Formula & Symmetry & System & Functional & Remark & Result & experiment \\
\hline
amorphous In-Ga-Zn-O (In:Ga:Zn = 2:1:2) & - & O atom (neighbours Ga at 1.83 Å (which has 4 O), Zn at 1.98 Å (4 O), In at 2.25 Å (5 O)), defect-free, melt-quenched sample 7, broadened by 1 eV, energy scale aligned to the experimental peak of ZnO & r2SCAN with half a core hole & such values missed their lab check; a learned potential made the glass & O K-edge onset energy (σ = 0.25 Mb) 531.54 eV; centroid energy of the O K-edge absorption spectrum between 528 and 548 eV 538.30 eV; O K-edge XAS peak position (1st of 3 peaks) 533.5 eV; energy position of oxygen K-edge XANES peak 2 of 3 536.6 eV; position of the 3rd of 3 oxygen K-edge X-ray absorption peaks 540.7 eV & - \\
clean Cu(100) & - & Ru atom (bonded to H and 6 C, and to 4 Cu of the surface) of intact adsorbed Ru(EtCp)2, θ = 0.99 nm⁻² & r2SCAN ΔSCF on r2SCAN+rVV10 geometries & its lab check passed, but had no case like this; partly dissociated, with a bond stretched by over 18%; its calibration, in a metal, may not carry over; less sure for a transition metal in a compound & binding energy of the Ru 3d5/2 photoemission line (zero at the Fermi level, calibrated using one measured line) 279.65 eV & - \\
the gas-phase silylation CoCl2 + SiH2Cl2 → Co(SiHCl2)Cl + HCl & - & - & r2SCAN-D4//ωB97X-D3(BJ) & not checked against measurements & activation enthalpy ΔH‡ at 298 K (quartet pathway, relative to isolated reactants) 134.5 kJ mol⁻¹ & - \\
silicon carbide & #186 & Sc on Si's site at the C core of the basal 90° Shockley partial, 4H polytype, Burgers vector 1/3⟨1-100⟩, line along ⟨11-20⟩, glide plane (0001), core structure: glide set, with the single-period reconstruction, one defect per 12.3 Å of line & dielectric-dependent r2SCAN hybrid on r2SCAN geometries & the same calculation in r2SCAN missed its lab check in Si & defect–dislocation binding energy for q = -1, positive for attraction 1.17 eV & - \\
OH-terminated bixbyite In$_{2}$O$_{3}$(111) with a bridging OH density of 3.4 nm⁻² & - & N atom (in C6H18N3Ti; bonded to 2 C and Ti) of the adsorbed product of the step O-H* + Ti(NMe2)4 → O-Ti(NMe2)3* + HNMe2, θ = 0.56 nm⁻² & r2SCAN ΔSCF on r2SCAN+rVV10 geometries & not checked against measurements; the product may have lower forms & N 1s binding energy shift relative to N bonded to 2 C and Ti in gas-phase TDMAT -0.28 eV; initial-state part of the N 1s shift (relative to N bonded to 2 C and Ti in gaseous Ti(NMe2)4) 0.52 eV; final-state (screening) part of the N 1s shift (relative to N bonded to 2 C and Ti in gaseous Ti(NMe2)4) -0.80 eV & - \\
magnesium oxide & #225 & copper substitutional on magnesium, charge 0, spin 1/2, about D4h symmetry, nucleus: Mg with 6 O at 2.06 to 2.11 Å, 4.22 Å from the atom with the most spin, mean of 4 alike & DFT-HSE06 & the isotropic part lacks core polarization & smallest-magnitude principal value of the ²⁵Mg hyperfine tensor -0.30 MHz; intermediate-magnitude principal value of the ²⁵Mg hyperfine tensor -0.30 MHz; principal value of A(²⁵Mg) with the greatest magnitude -0.67 MHz & - \\
amorphous ternary oxide containing gallium and zinc in a mole ratio of 1 to 2 & - & O atom (bonded to 1 Ga and 2 Zn; to 1 Ga and 3 Zn without the defect; 2.87 Å from the defect) at an O vacancy holding two H (charge 0; as two H on metals; the missing O was bonded to 1 Ga and 3 Zn; nearest metals Zn at 2.0 Å, Ga at 2.2 Å, Zn at 2.3 Å, Zn at 2.3 Å and Ga at 3.3 Å) & DFT-r2SCAN & such values missed their lab check; a learned potential made the glass & C_Q(¹⁷O) 4.70 MHz; asymmetry η$_{Q}$ of the quadrupole coupling tensor 0.68 & - \\
amorphous In-Ga-Zn oxide (In:Ga:Zn = 1:1:2) & - & Zn atom (neighbours O at 1.95, 1.98, 2.04 and 2.10 Å; nearest metal Zn at 2.85 Å; 3.1 Å from the defect) at an O vacancy with one H 4.7 Å away (charge 0; as H on metal; the missing O was bonded to 1 In and 2 Zn; the metals nearest to the vacant site are In at 1.6 Å, Zn at 2.2 Å, Zn at 2.4 Å, Zn at 3.1 Å and Ga at 3.4 Å) & HSE06 on r2SCAN geometries & not checked against measurements; a learned potential made the glass; it may ionize in a larger cell; the isotropic part lacks core polarization; this form is never the stable one in HSE06 & isotropic part of the ⁶⁷Zn hyperfine interaction 5.1 MHz; ⁶⁷Zn hyperfine tensor eigenvalue closest to zero 4.9 MHz; principal ⁶⁷Zn hyperfine coupling constant of intermediate magnitude 5.0 MHz; ⁶⁷Zn HFC tensor principal value of greatest magnitude 5.4 MHz & - \\
zinc-blende ZnTe & - & iron substitutional on zinc, charge q = 0, 2S = 4, n$_{def}$ = 1×10²⁰ cm⁻³ & r2SCAN + T-matrix and Boltzmann transport & this method missed its lab check; leaves out scattering by the defect's spin or reorientation & relative reduction in κ$_{ph}$ (300 K) 5.8 %; excess thermal resistivity at 300 K 3.4 m K/kW & - \\
hydroxylated (0001) surface of α-Al$_{2}$O$_{3}$ at a bridging OH coverage of 15.3 nm⁻² & - & band of the antisymmetric Mo-F stretch of F bonded to Mo (3 modes per cell) at the reacting site before the step O-MoF5* + H2O → O-MoF4(OH)* + HF (earlier: MoF6 binds at O-H and loses F as HF), supercell cross-section 1.4 nm² & DFT-PBEsol & not checked against measurements; less sure, as it couples to atoms that were held; rough, from few k-points & I$_{IR}$ per cell (in-plane, x + y) 530 km/mol & - \\
Y atom inserted into amorphous W$_{50}$Si$_{20}$N$_{30}$ & - & starting positions at the largest voids, after relaxation, mean over sites & DFT-r2SCAN & this method missed its lab check; a learned potential made the glass; other atoms move most in some hops; a lower path may be missing; an estimate, as the glass settled further at some sites; single hops understate the barrier to diffusion & solution energy at the transition state of the lowest-barrier hop (bulk Y reference) 1.14 eV & - \\
aqueous cleavage of the Si-Si bond of SiF3-SiH2BH3⁻ (a cluster model of boron-doped silicon) by F⁻ & - & extra explicit waters: 3, etchant: 1 M, mechanism: associative & B3LYP-D4/C-PCM & this method missed its lab check; continuum solvation is poor at so high a charge; a lower path may exist & Gibbs free energy increase at 25 °C between the two points that define the ωB97M-V barrier 160.3 kJ mol⁻¹ & - \\
magnesium aluminate & #227 & spinel-structured & DFT-PBEsol & - & unit-cell edge length a 8.107 Å & a = 8.083 Å (face-centred cubic) \\
the reaction COH* → OH* + C* on Al-terminated NiAl(100) & - & - & RPBE//rev-vdW-DF2 & not checked against measurements & Δ$_{r}$E for separately adsorbed species -2.30 eV & - \\
wurtzite aluminum nitride & #186 & zirconium substitutional on aluminum paired with an yttrium substitutional on aluminum, charge 0, spin 1/2, about Cs symmetry, nucleus: Al with 4 N at 1.87 to 1.93 Å, 3.0 Å from the atom with the most spin & DD-PBE0 on HSE06 geometries & - & ²⁷Al quadrupolar coupling constant -3.89 MHz; site spin magnetisation (Voronoi-cell integration) 0.016 electrons & - \\
near-interface V_Si in a SiO$_{2}$/Si$_{0.75}$Ge$_{0.25}$(001) stack (Si$_{0.75}$Ge$_{0.25}$ strained to Si) & - & 3.5 Å into Si$_{0.75}$Ge$_{0.25}$ from interface 1, local environment 1 Ge + 3 Si & DFT-HSE06 & one site in one model; this method missed its lab check & A$_{iso}$(73Ge) of the atom with the highest spin population, q = +1 -115.9 MHz & - \\
amorphous HfO2 with 6.7 F per nm² & - & surface Hf atom (bonded to 5 O and F, and to C of the adsorbate; 3.3 Å below the adsorbate-free surface's top heavy atom) beside intact adsorbed AlMe3, coverage 0.84 per nm² & HSE06 ΔSCF on r2SCAN+rVV10 geometries & its lab check passed, but had no case like this; one small patch, and a learned potential made the glass; the surface is metastable, as it has a lower form; less sure for a transition metal in a compound & Hf 4f7/2 binding energy shift relative to the substrate peak 0.83 eV & - \\
reaction TiCpCl3* → TiCl3* + (Cp)* on Al-terminated γ-TiAl(110) precovered with 7.3 Cl per nm² & - & cell cross-section 1.37 nm^2 & harmonic transition-state theory on rev-vdW-DF2 & this method missed its lab check on clean surfaces' barriers; the surface itself rearranges; the layer rearranges into a lower form than its reference; the program warned about an electronic state; counts from the reactant's rearranged layer; the search may have missed a lower arrangement of the layer; may include a further rebuilding of the surface; the layer is metastable; a lower path may have been missed; only an estimate, as no saddle converged; may be too fast, as any rise to the separated fragments isn't counted & log10 k$_{f}$(200 °C) in s⁻¹ -13.1; log10 k$_{f}$(300 °C) in s⁻¹ -8.6; log10 k$_{f}$(400 °C) in s⁻¹ -5.4 & - \\
amorphous ternary oxide containing indium and zinc in a mole ratio of 1 to 3 & - & H atom (neighbours Zn at 1.67 Å (which has 3 O), In at 2.02 Å (4 O); nearest O at 2.77 and 2.84 Å) at an O vacancy holding one H (charge +1; as H on metal; the missing O was bonded to 1 In and 3 Zn; nearest metals Zn at 1.8 Å, In at 2.1 Å, Zn at 2.5 Å, Zn at 2.6 Å and Zn at 2.9 Å) & DFT-r2SCAN & such values missed their lab check, which had only other elements; a learned potential made the glass & ²H C_Q 0.055 MHz; asymmetry η$_{Q}$ of the quadrupole coupling tensor 0.25 & - \\
wurtzite gallium nitride & #186 & gallium vacancy paired with a sulfur substitutional on nitrogen, energetically preferred configuration in each charge state & DFT-HSE06 & not checked against measurements & change in defect formation energy at -1.5% volumetric strain under hydrostatic deformation, charge state 0 169 meV; change in defect formation energy at +1.5% volumetric strain under hydrostatic deformation, charge state 0 -181 meV; E$_{form}$(ε$_{biax}$ = -2%) − E$_{form}$(ε$_{biax}$ = 0), (001) plane, q = 0 285 meV; E$_{form}$(ε$_{biax}$ = +2%) − E$_{form}$(ε$_{biax}$ = 0), (001) plane, q = 0 -380 meV; ΔE$_{form}$ (-1% strain, uniaxial stress ∥ [100], q = 0, most stable orientation) 22 meV; ΔE$_{form}$ (+1% strain, uniaxial stress ∥ [100], q = 0, most stable orientation) -78 meV & - \\
grain-boundary diffusion of Ga along the Σ11 (113)[1$\bar{1}$0] symmetric tilt boundary of fcc Rh & - & - & DFT-PBEsol & the same calculation in r2SCAN missed its lab check & segregation energy relative to the most stable site in bulk Rh (negative = favourable) -0.20 eV & - \\
monoclinic zirconium dioxide & - & silicon substitutional on zirconium paired with a lanthanum substitutional on zirconium, charge 0, spin 1/2, about C1 symmetry, nucleus: O with 3 Zr at 2.03 to 2.14 Å, 2.66 Å from the atom with the most spin & PBEsol on HSE06 geometries & a lower, rearranged state exists & isotropic hyperfine parameter a for ¹⁷O -6.58 MHz; ¹⁷O anisotropic hfi parameter (A∥ − a)/2 -9.79 MHz; C$_{Q}$(¹⁷O) 0.01 MHz; site spin magnetisation (Voronoi-cell integration) 0.063 electrons & - \\
amorphous ternary oxide containing indium and zinc in a mole ratio of 1 to 5 & - & Zn atom (neighbours O at 1.91, 1.96 and 2.13 Å; H at 1.79 Å; nearest metal Zn at 2.67 Å; 1.79 Å from the defect) at an O vacancy holding one H (charge -1; as H on metal; the missing O was bonded to 1 In and 3 Zn; nearest metals Zn at 1.8 Å, Zn at 2.0 Å, Zn at 2.2 Å, In at 2.7 Å and Zn at 3.0 Å) & LAK on r2SCAN geometries & such values missed their lab check; a learned potential made the glass; it may ionize in a larger cell; metals trap two of the electrons, and in HSE06 such forms are almost never as stable as charge +1; includes a lasting rearrangement of the glass & ⁶⁷Zn C_Q -25.2 MHz; asymmetry η$_{Q}$ of the quadrupole coupling tensor 0.37 & - \\
amorphous ternary oxide containing gallium and zinc in a mole ratio of 2 to 1 & - & Ga atom (bonded to 4 O; 2.76 Å from the defect) at interstitial H (charge -1; as H on metal; nearest metals Ga at 1.5 Å, Ga at 2.5 Å, Ga at 2.8 Å, Ga at 3.0 Å and Ga at 3.1 Å) & LAK on r2SCAN geometries & such values missed their lab check; a learned potential made the glass; usually not the lowest form at this charge & ⁷¹Ga quadrupolar coupling constant C_Q 17.6 MHz & - \\